Calculated properties

Formula	Space group	Case	Theory	Result
Nb5In intermetallic	No. 123	(110) facet, 9.6 Å thick film	optB88-vdW	workfunction 4.77 eV
Cu2MgGeO4	No. 82	-	DFT-LDA	volume 11.4 Å3/atom
Zn2MgSe2Te	No. 8	-	r2SCAN meta-GGA	ΔHf -0.93 eV/atom
Pb3Sn2SeTe4	Imm2	(100) surface, 8.9 Å film	TM	E_vac − E_CBM 3.86 eV
AlB2 (aluminum boride)	No. 191	-	HSE06 hybrid DFT	D(E) averaged from about 0.2 eV below to about 0.2 eV above EF 0.105 states/eV per atom
In2La6NO	No. 225	neutral La vacancy, 40-atom simulation cell	r2SCAN meta-GGA	D(E) averaged from about 0.4 eV below to about 0.4 eV above EF 0.578 states/eV per atom
Ba2AuCu intermetallic	No. 38	neutral Ba vacancy (6-fold site), pure-element reservoirs, 24-atom supercell	GGA-PBEsol	formation enthalpy 1.81 eV
CuTi2O5	C2/c	-	r2SCAN+rVV10	largest on-site spin moment 0.660 μB